DFT results

r2SCAN-L run on Ir2RhCu (I-4m2) finished: average DOS within approximately ±0.2 eV of the Fermi level = 1.015 states/eV per atom, Fermi velocity averaged over the Fermi surface = 3.680 10⁵ m/s
LDA run on FePdCu2 (P4mm) finished: average DOS within approximately ±0.2 eV of the Fermi level = 0.670 states/eV per atom, Fermi velocity averaged over the Fermi surface = 3.998 10⁵ m/s, near-E_F spin polarization = -47.42 %, maximum local spin moment = 2.679 Bohr magnetons
PBEsol run on W5Cu (Cmmm), on the lattice of W5Ag finished: average DOS within approximately ±0.2 eV of the Fermi level = 0.848 states/eV per atom, Drude plasma energy ħω_p averaged over directions = 4.295 eV, (ρλ)_avg over directions = 11.87 10⁻¹⁶ Ω m²
MS0 run on Zr2VC3 (I4/mmm), on the lattice of Zr2TiC3 finished: average DOS within approximately ±0.2 eV of the Fermi level = 0.374 states/eV per atom
vdW-DF2 run on Cu3Si2 (R-3m), +1.12% shear strain between [0001] and [1-100] finished: average DOS within approximately ±0.2 eV of the Fermi level = 0.313 states/eV per atom, E_strain = 0.213 meV atom⁻¹, shear stress = 0.430 GPa
r²SCAN run on Ta2C (Pnnm) finished: average DOS within approximately ±0.2 eV of the Fermi level = 0.239 states/eV per atom, Drude plasma energy ħω_p averaged over directions = 3.317 eV, (ρλ)_avg over directions = 24.07 10⁻¹⁶ Ω m²
HSE06 run on MnFePtGa (F-43m) finished: average DOS within approximately ±0.2 eV of the Fermi level = 0.961 states/eV per atom, near-E_F spin polarization = -73.16 %, maximum local spin moment = 4.099 Bohr magnetons
PBEsol run on ScSnTe (P4/nmm) finished: average DOS within approximately ±0.2 eV of the Fermi level = 0.501 states/eV per atom
AM05 run on Ta3B2 (P4/mbm) finished: average DOS within approximately ±0.2 eV of the Fermi level = 0.262 states/eV per atom
optB86b-vdW run on AlAgCu2 (P4mm) finished: average DOS within approximately ±0.2 eV of the Fermi level = 0.265 states/eV per atom, Fermi velocity averaged over the Fermi surface = 11.10 10⁵ m/s
r2SCAN-L run on Nb2MoZn (P4/mmm) finished: average DOS within approximately ±0.2 eV of the Fermi level = 0.508 states/eV per atom
rev-vdW-DF2 run on Hf3ScAg4 (I4mm) finished: average DOS within approximately ±0.2 eV of the Fermi level = 0.619 states/eV per atom
r²SCAN run on CaInAlGe2 (P3m1) finished: average DOS within approximately ±0.2 eV of the Fermi level = 0.083 states/eV per atom
PBEsol run on B2 NiMn finished: average DOS within approximately ±0.2 eV of the Fermi level = 0.790 states/eV per atom, Fermi velocity averaged over the Fermi surface = 3.231 10⁵ m/s, near-E_F spin polarization = -64.66 %, maximum local spin moment = 3.422 Bohr magnetons
PBEsol run on MoNbS2Se2 (P-6m2), on the lattice of MoVS2Se2 finished: average DOS within approximately ±0.2 eV of the Fermi level = 0.559 states/eV per atom
LDA run on BaNi3 (R-3m) finished: average DOS within approximately ±0.2 eV of the Fermi level = 0.857 states/eV per atom, Fermi velocity averaged over the Fermi surface = 2.885 10⁵ m/s
r²SCAN run on C15 ZrCo2, +0.8% uniaxial strain along [001] finished: average DOS within approximately ±0.2 eV of the Fermi level = 1.216 states/eV per atom, Drude plasma energy ħω_p averaged over directions = 3.886 eV, free-carrier plasma energy in the ab plane = 3.876 eV, intraband plasma frequency ω_p (E ∥ c) = 3.907 eV, (ρλ)_avg over directions = 8.381 10⁻¹⁶ Ω m², ρλ figure of merit for basal-plane transport = 8.468 10⁻¹⁶ Ω m²
r²SCAN run on Sc3SeS (P2/m), on the lattice of In3SeS finished: average DOS within approximately ±0.2 eV of the Fermi level = 0.804 states/eV per atom
LDA run on NiAgIn4 (P4/mmm), at 6 GPa finished: average DOS within approximately ±0.2 eV of the Fermi level = 0.354 states/eV per atom
PBEsol run on TaPt (P4/mmm) finished: average DOS within approximately ±0.2 eV of the Fermi level = 0.554 states/eV per atom, Fermi velocity averaged over the Fermi surface = 6.312 10⁵ m/s, arithmetic mean of the Voigt and Reuss shear moduli = 130.8 GPa, VRH-averaged elastic modulus E = 338.2 GPa, single-crystal elastic constant C11 = 504.1 GPa, single-crystal elastic constant C12 = 107.3 GPa
LAK run on InGa2Sn (Fm-3m) (remark: doubtful) finished: average DOS within approximately ±0.2 eV of the Fermi level = 0.384 states/eV per atom
HSE06 run on BaSrCd2Zn2 (P-3m1), on the lattice of BaSrAg2Zn2 (remark: doubtful) finished: average DOS within approximately ±0.2 eV of the Fermi level = 0.736 states/eV per atom
PBEsol run on rock salt BAs finished: average DOS within approximately ±0.2 eV of the Fermi level = 0.386 states/eV per atom, Fermi velocity averaged over the Fermi surface = 12.34 10⁵ m/s, E − E_ZB = 836.7 meV atom⁻¹
PBEsol+SOC run on Zr5Co (P4/mmm) finished: average DOS within approximately ±0.2 eV of the Fermi level = 1.125 states/eV per atom